Computed values

## NaMg$_{2}$Bi$_{2}$ [C2/m]
DFT-LDA results
shear modulus: 14 GPa
Young's modulus: 36 GPa

## NaCuSiS$_{3}$ [Cc]
r²SCAN, for one domain at 0 K results
size of the longitudinal piezoelectric coefficient d along c: 6.6 pC/N

## MnPdTe [Pnma]
r²SCAN results
energy above competing phases: 106 meV/atom
states at Fermi level: 0.02 per eV per atom

## SrCaTa$_{2}$Nb$_{2}$O$_{12}$ [P2/c]
r²SCANh results
formation energy: -3.20 eV/atom

## Mo$_{5}$NiSi$_{2}$ [P$\bar{4}$m2]
r²SCAN results
bulk modulus: 251 GPa

## IrPTe [Pbca]
r²SCAN results
volume: 18.9 Å³/atom

## ordered Na$_{0.5}$Li$_{0.5}$Cl [P3m1]
r²SCAN results
formation energy: -2.03 eV/atom

## SnS$_{2}$ [I$\bar{4}$2d]
HSE06+D3 results
magnetic moment: 0.00 μB/atom

## Y$_{2}$GeI$_{2}$ [R$\bar{3}$m], temperature: 900, bands: hse06, carriers: electrons, doping: 19
phonons at Γ and the response to a field (r²SCAN+D4) results
static permittivity, as AMSET was given it: 18.4
polar phonon's effective energy: 24 meV

## LiSi$_{3}$As$_{3}$ [C2/m], temperature: 300
r²SCAN+rVV10 results
lattice thermal conductivity in its best direction at 300 K by the Boltzmann equation in r2SCAN: 19.47 W/(m K)
mean lattice thermal conductivity with one isotope of each element at 300 K by the Boltzmann equation in r2SCAN: 9.18 W/(m K)
share of the heat-carrying phonons' scattering that is by four-phonon collisions at 300 K by the Boltzmann equation in r2SCAN: 19.4 %
free path beyond which half of the heat is carried at 300 K by the Boltzmann equation in r2SCAN: 98.7 nm
lattice thermal conductivity along a at 300 K by the Boltzmann equation in r2SCAN: 2.96 W/(m K)
lattice thermal conductivity along b at 300 K by the Boltzmann equation in r2SCAN: 19.47 W/(m K)

## La$_{2}$NdGa$_{3}$Al$_{2}$O$_{12}$ [I4$_{1}$/acd]
r²SCAN results
remark: 4f moments left out
magnetic moment: 0.00 μB/atom

## BiCd2BF4 [C2]
HSE results
calculated least direct gap: 1.78 eV
density: 4.22 g/cm³
energy above competing phases: -3 meV/atom